{"formula": "rhombohedral In2NTi2", "sg": "R-3m", "xc": "r2SCAN+rVV10", "ρ [g cm⁻³]": 6.93, "energy relative to competing phases [meV/atom]": 35, "atomization energy per atom [eV atom⁻¹]": 4.96, "electronic DOS g(EF) [per eV per atom]": 0.54}
{"formula": "tetragonal AgAl3As2Te2", "sg": "P-4m2", "xc": "HSE06 with spin-orbit coupling where it matters, averaged at 300 K, over all directions", "HSE06 mean hole effective mass mh* [m₀]": 0.67}
{"formula": "BaLaAlO4", "sg": "P212121", "case": "(120) surface", "xc": "DFT-r2SCAN", "E_surf [J/m²]": 1.05}
{"formula": "antiperovskite Sc3AlC", "sg": "Pm-3m", "xc": "DFT-PBEsol", "net magnetic moment μ [μB per atom]": 0.00}
{"formula": "orthorhombic LaO4ScSr", "sg": "Cmc21", "xc": "DFT-HSE06", "ΔHf [eV atom⁻¹]": -3.38}
{"formula": "NbS3-HP", "sg": "P21/m", "xc": "rev-vdW-DF2", "net magnetic moment μ [μB per atom]": 0.00}
{"formula": "Ta8Pd40Au16B", "sg": "Pmmm", "case": "no spin", "xc": "DFT-r2SCAN", "ΔHf [eV atom⁻¹]": -0.31}
{"formula": "monoclinic Mg16O32SiTi7", "sg": "C2", "xc": "r2SCANh", "average volume per atom [Å3/atom]": 10.5}